Calculated properties

GaAl7As4Sb4 in R3m, neutral Ga-on-Sb antisite (site 1 of 4), 48-atom cell
functional: PBEsol
mean radial shift ⟨Δr⟩ of the defect's first neighbours (negative if inward): -0.140 Å
max. displacement of host atoms: 0.196 Å

(110)-oriented MnFeCoPd surface in P4mm, d_slab = 5.8 Å
functional: PET-OMat-S (machine-learned potential)
surface energy per unit area: 1.76 J m-2

BaCaZnIn in F-43m, Zr replacing Ca, 1 in every 8 substituted
functional: HSE06
remark: doubtful
substitutional energy: 1.08 eV

Ca2Pt4ZnSi3 in P-4m2, neutral Pt vacancy (site 1 of 3), 40-site supercell
functional: r2SCAN
D(E) averaged from about 0.4 eV below to about 0.4 eV above E_F: 0.458 states/eV per atom

Sr2LuBiO6 in P21/c, Y substituting for Lu, 1 in 4
functional: PBEsol
substitutional energy: -0.02 eV

Mg2TiO4 in P4122, As substituting for Mg (6-fold site), 1 in 8
functional: r2SCAN+SOC
net spin magnetic moment per cell: 1 μB
maximum site-projected spin moment: 0.787 μB
highest atom-resolved orbital moment m_L in absolute value: 0.012 μB

nickel diselenide in P-3m1, 2D sheet, 1L
functional: HSE06+D3(BJ)
remark: doubtful: this k-mesh is coarse for a metal
E_vac − E_CBM: 4.75 eV

CdSn2Te3 in I4/mmm, neutral Te-on-Sn antisite, 30-atom cell, from the pure elements
functional: HSE06
remark: doubtful: it includes the strain energy of another functional's geometry
ΔE_f: 1.09 eV

Hf4SbAsP2 in P-6m2
functional: PET-OMAD-S (machine-learned potential)
volume: 19.2 Å^3/atom

B7P4AsSb2 in Cm, neutral B vacancy (site 3 of 7), 42-atom cell, from the pure elements
functional: BLYP
remark: doubtful: it includes the strain energy of another functional's geometry
ΔE_f: 1.83 eV

(111)-oriented WIr3 surface in Pm-3m, d_slab = 4.5 Å
functional: WC
vacuum work function: 5.34 eV

(100)-oriented Mg5Zr4 surface in I4/mmm, d_slab = 9.8 Å
functional: SevenNet-l3i5 (machine-learned potential)
surface energy per unit area: 0.87 J m-2